Simulation summary

Q: What does r²SCAN+rVV10//rev-vdW-DF2 give for the reaction Mo(acac)3(g) + 15/2 CH3CH(CH3)OH(g) → Mo(s) + 15/2 CH3C(CH3)O(g) + 2 CH3CHO(g) + 4 CO(g) + 7 CH4(g) (acac: acetylacetonate) (remark: this method missed its lab check, putting depositions too far uphill)?
A: The reaction energy without zero-point or thermal corrections is 7.30 eV, the free energy change of the reaction at 200 °C, 1 bar of each gas is -3.40 eV, the free energy change of the reaction at 300 °C, 1 bar of each gas is -5.35 eV and the free energy change of the reaction at 400 °C, 1 bar of each gas is -7.28 eV.

Q: What does optB88-vdW//rev-vdW-DF2 give for the reaction Ni(PF₃)₄(g) + 6 SiH₂Cl₂(g) → NiSi₂(s) + 4 SiHCl₃(g) + 4 PF₃(g) + 4 H₂(g) (remark: this method missed its lab check, putting depositions too far uphill)?
A: The reaction energy without zero-point or thermal corrections is 0.66 eV, the free energy change of the reaction at 200 °C, 1 bar of each gas is -2.67 eV, the free energy change of the reaction at 300 °C, 1 bar of each gas is -3.28 eV and the free energy change of the reaction at 400 °C, 1 bar of each gas is -3.88 eV.

Task: estimate the optB88-vdW//rev-vdW-DF2 result for the reaction Ru(CH2CHCH2)2(cod)(g) + 3/2 CH3OH(g) → Ru(s) + 14/3 CH3CHCH2(g) + 3/2 CO(g) (cod: 1,5-cyclooctadiene) (remark: this method missed its lab check, putting depositions too far uphill).
Answer: reaction energy without zero-point or thermal corrections 0.80 eV, free energy change of the reaction at 200 °C, 1 bar of each gas -3.14 eV, free energy change of the reaction at 300 °C, 1 bar of each gas -3.89 eV and free energy change of the reaction at 400 °C, 1 bar of each gas -4.63 eV

Task: estimate the optB88-vdW//rev-vdW-DF2 result for the reaction Co(acac)3(g) + 2 SiCl4(g) + 5/2 H2(g) → CoSi2(s) + 2 CH2CO(g) + 7/2 C2H4(g) + 4 CO(g) + 8 HCl(g) (acac: acetylacetonate) (remark: this method missed its lab check, putting depositions too far uphill).
Answer: reaction energy without zero-point or thermal corrections 15.92 eV, free energy change of the reaction at 200 °C, 1 bar of each gas 5.60 eV, free energy change of the reaction at 300 °C, 1 bar of each gas 3.67 eV and free energy change of the reaction at 400 °C, 1 bar of each gas 1.77 eV

Task: estimate the optB88-vdW//rev-vdW-DF2 result for the reaction 2 Ru(C6H6)(chd)(g) + 3 SiH3N(CH3)2(g) → Ru2Si3(s) + 2 C6H6(g) + 3 CH3NCH2(g) + 6 C2H2(g) + 8 H2(g) (chd: 1,3-cyclohexadiene) (remark: this method missed its lab check, putting depositions too far uphill).
Answer: reaction energy without zero-point or thermal corrections 12.97 eV, free energy change of the reaction at 200 °C, 1 bar of each gas 1.81 eV, free energy change of the reaction at 300 °C, 1 bar of each gas -0.17 eV and free energy change of the reaction at 400 °C, 1 bar of each gas -2.17 eV

Q: What does optB88-vdW//rev-vdW-DF2 give for the reaction Ir(EtCp)(cod)(g) + 15 NH3(g) → Ir(s) + 15 HCN(g) + 51/2 H2(g) (cod: 1,5-cyclooctadiene) (remark: this method missed its lab check, putting depositions too far uphill)?
A: The reaction energy without zero-point or thermal corrections is 31.08 eV, the free energy change of the reaction at 200 °C, 1 bar of each gas is 9.21 eV, the free energy change of the reaction at 300 °C, 1 bar of each gas is 5.89 eV and the free energy change of the reaction at 400 °C, 1 bar of each gas is 2.49 eV.

Task: estimate the r²SCAN+rVV10//rev-vdW-DF2 result for the reaction Rh(acac)3(g) + 12 O2(g) → Rh(s) + 15 CO2(g) + 21/2 H2(g) (acac: acetylacetonate) (remark: this method missed its lab check, putting depositions too far uphill).
Answer: reaction energy without zero-point or thermal corrections -43.39 eV, free energy change of the reaction at 200 °C, 1 bar of each gas -52.41 eV, free energy change of the reaction at 300 °C, 1 bar of each gas -53.91 eV and free energy change of the reaction at 400 °C, 1 bar of each gas -55.45 eV

Task: estimate the RPBE//rev-vdW-DF2 result for the reaction Ti(C₆H₆)₂(g) + 4 SiHCl₃(g) → TiSi₂(s) + 2 C₆H₆(g) + 2 SiCl₄(g) + 4 HCl(g) (remark: this method missed its lab check, putting depositions too far uphill).
Answer: reaction energy without zero-point or thermal corrections 1.05 eV, free energy change of the reaction at 200 °C, 1 bar of each gas -0.66 eV, free energy change of the reaction at 300 °C, 1 bar of each gas -1.01 eV and free energy change of the reaction at 400 °C, 1 bar of each gas -1.35 eV